Within r²SCAN, Pd3Zn (space group P63/mmc) is found to have an average Bader charge of Pd of -0.19 e and an average Bader charge of Zn of 0.57 e.
Within r²SCAN, Pt2Ga2Bi (space group I4/mmm) is found to have an average Bader charge of Pt of -1.05 e, an average Bader charge of Ga of 0.75 e and an average Bader charge of Bi of 0.60 e.
Na3Sc3Te8U (space group R-3m) was studied in r2SCAN+rVV10, where its average Bader charge of Na equals 0.85 e, its average Bader charge of Sc equals 1.71 e, its average Bader charge of U equals 1.77 e and its average Bader charge of Te equals -1.18 e.
Within r²SCAN, BO3Rb3 (space group P21/c) is found to have an average Bader charge of Rb of 0.83 e, an average Bader charge of B of 2.36 e and an average Bader charge of O of -1.62 e.
Fr2KLuCl6 (space group Fm-3m) was studied in r2SCAN+rVV10, where its average Bader charge of Fr equals 0.90 e, its average Bader charge of K equals 0.84 e, its average Bader charge of Lu equals 2.13 e and its average Bader charge of Cl equals -0.79 e.
Cs2TlTeSe (space group P21/m) was studied in r2SCAN+rVV10, where its average Bader charge of Cs equals 0.76 e, its average Bader charge of Tl equals 0.34 e, its average Bader charge of Te equals -0.76 e and its average Bader charge of Se equals -1.11 e.
BiMgO5Ta (space group P21/c) was studied in r²SCAN, where its average Bader charge of Bi equals 1.95 e, its average Bader charge of Mg equals 1.77 e, its average Bader charge of Ta equals 2.81 e and its average Bader charge of O equals -1.31 e.
IrPd2Zn5 (space group I4/mmm) was studied in r²SCAN, where its average Bader charge of Ir equals -1.05 e, its average Bader charge of Pd equals -0.46 e and its average Bader charge of Zn equals 0.39 e.
Within r²SCAN, Sc2Pt2In (space group P4/mbm) is found to have an average Bader charge of Sc of 1.66 e, an average Bader charge of Pt of -1.64 e and an average Bader charge of In of -0.04 e.
Cu2NbV3(PO4)6 (space group P1) was studied in r2SCAN+U, where its average Bader charge of Cu equals 1.09 e, its average Bader charge of Nb equals 3.02 e, its average Bader charge of V equals 2.16 e, its average Bader charge of P equals 3.90 e and its average Bader charge of O equals -1.46 e.
Within r²SCAN, AcO3PtRb (space group C2/m) is found to have an average Bader charge of Rb of 0.82 e, an average Bader charge of Pt of 0.70 e, an average Bader charge of Ac of 2.22 e and an average Bader charge of O of -1.25 e.
C7H12Cl3NO4S (space group P-1) was studied in r2SCAN+rVV10, where its average Bader charge of C equals 0.58 e, its average Bader charge of H equals 0.22 e, its average Bader charge of O equals -1.26 e, its average Bader charge of N equals -1.18 e, its average Bader charge of S equals 0.01 e and its average Bader charge of Cl equals -0.18 e.
Within r2SCAN+U, K2RhPu3O12 (space group P1) is found to have an average Bader charge of K of 0.91 e, an average Bader charge of Rh of 1.62 e, an average Bader charge of Pu of 2.71 e and an average Bader charge of O of -0.96 e.
Within r2SCAN+rVV10, Cu3P4S3I3 (space group Pnma) is found to have an average Bader charge of Cu of 0.38 e, an average Bader charge of P of 0.47 e, an average Bader charge of S of -0.61 e and an average Bader charge of I of -0.40 e.
Within r²SCAN, FeLa2N3 (space group C2/c) is found to have an average Bader charge of La of 1.83 e, an average Bader charge of Fe of 1.23 e and an average Bader charge of N of -1.63 e.
Within r²SCAN, MnPd4Sn (space group C2/m) is found to have an average Bader charge of Mn of 0.92 e, an average Bader charge of Pd of -0.41 e and an average Bader charge of Sn of 0.71 e.
Within r2SCAN+rVV10, C22H24CuN6O10 (space group P-1) is found to have an average Bader charge of N of -1.35 e, an average Bader charge of H of 0.27 e, an average Bader charge of Cu of 1.22 e, an average Bader charge of C of 0.59 e and an average Bader charge of O of -1.26 e.
Within r²SCAN, Al3RuSc10 (space group P63/mmc) is found to have an average Bader charge of Sc of 0.98 e, an average Bader charge of Ru of -3.52 e and an average Bader charge of Al of -2.09 e.
LaInF6 (space group Fm-3m) was studied in r²SCAN, where its average Bader charge of La equals 2.41 e, its average Bader charge of In equals 2.24 e and its average Bader charge of F equals -0.78 e.
Ca2CuNiSn4 (space group Amm2) was studied in r²SCAN, where its average Bader charge of Ca equals 1.41 e, its average Bader charge of Ni equals -0.65 e, its average Bader charge of Cu equals -0.52 e and its average Bader charge of Sn equals -0.41 e.
Ca2Pt3AuSi4 (space group P-4m2) was studied in r²SCAN, where its average Bader charge of Ca equals 1.43 e, its average Bader charge of Pt equals -1.77 e, its average Bader charge of Au equals -0.94 e and its average Bader charge of Si equals 0.85 e.
Within r²SCAN, AlCrSi (space group Fdd2) is found to have an average Bader charge of Cr of -0.24 e, an average Bader charge of Al of 1.69 e and an average Bader charge of Si of -1.46 e.
Cs3Na3PbBr8 (space group R-3m) was studied in r2SCAN+rVV10, where its average Bader charge of Cs equals 0.83 e, its average Bader charge of Na equals 0.88 e, its average Bader charge of Pb equals 1.17 e and its average Bader charge of Br equals -0.79 e.
Within r²SCAN, Na6H5Cl (space group C2/m) is found to have an average Bader charge of Na of 0.84 e, an average Bader charge of H of -0.82 e and an average Bader charge of Cl of -0.92 e.
Within r²SCAN, CaNbRu (space group P4/nmm) is found to have an average Bader charge of Ca of 1.31 e, an average Bader charge of Nb of 0.81 e and an average Bader charge of Ru of -2.12 e.
Within r²SCAN, SrMg4Al (space group Pmma) is found to have an average Bader charge of Sr of 1.24 e, an average Bader charge of Mg of 0.64 e and an average Bader charge of Al of -3.80 e.
C10H8Cl2Fe (space group C2/c) was studied in r2SCAN+rVV10, where its average Bader charge of Fe equals 0.82 e, its average Bader charge of C equals -0.11 e, its average Bader charge of H equals 0.09 e and its average Bader charge of Cl equals -0.25 e.
Ba4Au3S (space group Pm) was studied in r²SCAN, where its average Bader charge of Ba equals 1.28 e, its average Bader charge of Au equals -1.21 e and its average Bader charge of S equals -1.49 e.
Within r2SCAN+rVV10, AsP3 (space group Cm) is found to have an average Bader charge of As of 0.22 e and an average Bader charge of P of -0.07 e.
Be2InO6P (space group C2/c) was studied in r²SCAN, where its average Bader charge of Be equals 1.77 e, its average Bader charge of In equals 2.01 e, its average Bader charge of P equals 3.89 e and its average Bader charge of O equals -1.57 e.
Within r2SCAN+U, AsFeO5Pa (space group C2/c) is found to have an average Bader charge of Fe of 1.43 e, an average Bader charge of Pa of 3.01 e, an average Bader charge of As of 1.77 e and an average Bader charge of O of -1.24 e.
Ag2F6Ge (space group P21/c) was studied in r²SCAN, where its average Bader charge of Ag equals 0.84 e, its average Bader charge of Ge equals 2.78 e and its average Bader charge of F equals -0.74 e.